Calculated properties

Calculations on monoclinic La2Ni4B5 (space group C2/m) (treated as non-magnetic) with GGA-PBE yield an E_form of -0.4 eV atom⁻¹.
Calculations on RbNaBe2F6 (space group C2/c) with GGA-PBEsol yield an E_form of -3.1 eV atom⁻¹.
Calculations on rhombohedral Bi2MgTe4 (space group R-3m) with r2SCAN+rVV10 yield an E_form of -0.5 eV atom⁻¹.
Calculations on rhombohedral Ni3Be2Sb2 (space group R-3m) (treated as non-magnetic) with r2SCAN+rVV10 yield an E_form of -0.3 eV atom⁻¹.
With r²SCAN, we obtain for hexagonal U2Hf (space group P6/mmm) an E_form of 0.1 eV atom⁻¹.
With r²SCAN, we obtain for cubic Li4Pd3O8 (space group P4332) (treated as non-magnetic) an E_form of -1.2 eV atom⁻¹.
With r²SCAN, we obtain for DyPo2 (space group Cmcm) an E_form of -1.1 eV atom⁻¹.
With r²SCAN, we obtain for RbAlF4 (space group P4/mbm) an E_form of -3.7 eV atom⁻¹.
With rev-vdW-DF2, we obtain for hexagonal PmHBr2 (space group P63/mmc) an E_form of -1.6 eV atom⁻¹.
With r2SCAN+rVV10, we obtain for tetragonal OsOF3 (space group I4/m) an E_form of -1.7 eV atom⁻¹.
With GGA-PBE, we obtain for Pd7Ga2 (space group P-1) an E_form of -0.4 eV atom⁻¹.
Calculations on Tl2HgTe2 (space group P21/c) with r2SCAN+rVV10 yield an E_form of -0.2 eV atom⁻¹.
Calculations on MnReF6 (space group I4/m) with r2SCAN+U yield an E_form of -2.6 eV atom⁻¹.
Calculations on Mn5Fe6Cu3 (space group P4mm) with r²SCAN yield an E_form of 0.1 eV atom⁻¹.
Calculations on trigonal W7Os3B2C6 (space group P3m1) with r²SCAN yield an E_form of -0.1 eV atom⁻¹.
With DFT-LDA, we obtain for MnNiP (space group P-62m) an E_form of -0.5 eV atom⁻¹.
With GGA-PBE, we obtain for rhombohedral Ba2GdBiO6 (space group R-3) an E_form of -2.4 eV atom⁻¹.
Calculations on triclinic Cs2NaP7 (space group P1) with HSEsol yield an E_form of -0.4 eV atom⁻¹.
With GGA-PBE, we obtain for orthorhombic Sc2TaReC4 (space group Immm) an E_form of -0.3 eV atom⁻¹.
Calculations on trigonal CdIBr (space group P3m1) with r2SCAN+rVV10 yield an E_form of -0.9 eV atom⁻¹.
Calculations on Ba2Ca3AuSb3 (space group P63/mcm) (no spin) with r²SCAN yield an E_form of -1.2 eV atom⁻¹.
Calculations on tetragonal KCo2As2 (space group I4/mmm) with r²SCAN yield an E_form of -0.4 eV atom⁻¹.
Calculations on orthorhombic Th3UO8 (space group Cmmm) with r²SCAN yield an E_form of -4.1 eV atom⁻¹.
Calculations on CoNiAlSi (space group P21) with r²SCAN yield an E_form of -0.5 eV atom⁻¹.
Calculations on orthorhombic ScRhSi (space group Pnma) with r²SCAN yield an E_form of -1.2 eV atom⁻¹.
With r²SCAN, we obtain for cubic CsMgCd (space group P-43m) an E_form of 0.2 eV atom⁻¹.
With GGA-PBE, we obtain for monoclinic VP2O7 (space group C2/c) an E_form of -2.2 eV atom⁻¹.
Calculations on vacancy-ordered double perovskite rubidium hexaiodotellurate (space group P4/mnc) with GGA-PBE yield an E_form of -0.8 eV atom⁻¹.
With r²SCAN, we obtain for monoclinic NH4FeCl3 (space group Cm) an E_form of -0.8 eV atom⁻¹.
With r²SCAN, we obtain for cubic YUAs2 (space group Fd-3m) an E_form of -1.5 eV atom⁻¹.
Calculations on cubic Lu2MnO4 (space group Fd-3m) with r2SCAN+U yield an E_form of -3.3 eV atom⁻¹.
With r2SCAN+rVV10, we obtain for rhombohedral Cr2RhVS6 (space group R-3) an E_form of -1.0 eV atom⁻¹.